compound & symmetry & functional & enthalpy of formation [eV atom⁻¹] \\
\hline
cubic Cr2NiS4 & Fd-3m, cubic & r2SCAN & -0.89 \\
La10ZnSi5 & Fmm2 & r2SCAN & -0.60 \\
huntite-type HoAl3B4O12 & - & r2SCAN & -3.09 \\
hexagonal In3Ag2Y3 & P-62m, hexagonal & r2SCAN & -0.49 \\
hexagonal V4NiS8 & P6_3/mmc, hexagonal & r2SCAN & -1.01 \\
cubic PaTl3F8 & Pm-3m, cubic & r2SCAN & -3.05 \\
orthorhombic CuAgLi2Br4 & Pmn2_1, orthorhombic & r2SCAN+rVV10 & -1.02 \\
monoclinic BeRbAs & C2/m, monoclinic & r2SCAN+rVV10 & -0.56 \\
hexagonal Tb2OSeF2 & P6_3/m, hexagonal & r2SCAN & -3.76 \\
monoclinic Cu2RuY8 & C2/m, monoclinic & r2SCAN & -0.16 \\
orthorhombic SnMnBaS4 & Fdd2, orthorhombic & r2SCAN+rVV10 & -1.29 \\
MnNi15As4 & P4/mmm & r2SCAN & -0.14 \\